[ωB97X-D3(BJ)] gas-phase reaction HfCp2Cl2 + cyclo[CH2SiH2CH2SiH2] → Hf(CH2SiH2CH2SiH2(cyclo[CHCHCHCHCH]))CpCl2, second reactant: a molecular model of a carbosilane ring of two Si; surface modeled: a low-k organosilicate: Hirshfeld partial charge on Hf in the reaction product = 0.58 e, Hirshfeld charge of the reaction-site Si atom in the product = 0.34 e